| compound | system | functional | remark | result |
|---|---|---|---|---|
| Hf0.5Zr0.5O2:Tm (Pca2₁, 18.8% cation-site substitution, 4.69% of O sites vacant for charge balance) | zero stress, single Hf13Zr13Tm6O61 SQS, single domain, axis 1 ∥ long axis, axis 3 ∥ P (fluorite reference) | DFT-PBEsol | not checked against measurements; the polar phase is strongly distorted | piezoelectric tensor component d33 -1.2 pm/V; piezoelectric tensor component d31 2.1 pm/V; piezoelectric tensor component d32 -2.0 pm/V; piezoelectric tensor component d15 3.8 pm/V; piezoelectric tensor component d24 12.5 pm/V; d33,f (clamped film, along c) -1.22 pm/V |
| wurtzite GaN co-doped with Be (8.33% of cation sites) and Si (8.33% of cation sites) | fully relaxed, single Ga40Be4Si4N48 SQS, single domain | DFT-HSE06 | the same calculation in r2SCAN+rVV10 missed its lab check | piezoelectric tensor component d33 2.1 pm/V; piezoelectric tensor component d31 -1.2 pm/V; piezoelectric tensor component d15 -2.3 pm/V; d33,f (clamped film, along c) 1.54 pm/V |
| wurtzite GaN co-doped with Ca (8.33% of cation sites) and Si (8.33% of cation sites) | fully relaxed, single Ga40Ca4Si4N48 SQS, single domain | DFT (LDA) | the same calculation in r2SCAN+rVV10 missed its lab check | piezoelectric tensor component d33 3.6 pm/V; piezoelectric tensor component d31 -1.8 pm/V; piezoelectric tensor component d15 -4.3 pm/V; d33,f (clamped film, along c) 2.44 pm/V |
| polar orthorhombic (Pca21) ZrO2 with In on 3.12% of the cation sites and Ta on 3.12% of the cation sites | stress-free, one quasi-random Zr30InTaO64 cell, single domain, axis 1 the long one and 3 along the polarization as counted from fluorite | DFT-PBEsol | not checked against measurements | piezoelectric tensor component d33 -2.5 pm/V; piezoelectric tensor component d31 -3.0 pm/V; piezoelectric tensor component d32 -2.8 pm/V; piezoelectric tensor component d15 -3.3 pm/V; piezoelectric tensor component d24 9.5 pm/V; d33,f (clamped film, along c) -4.36 pm/V |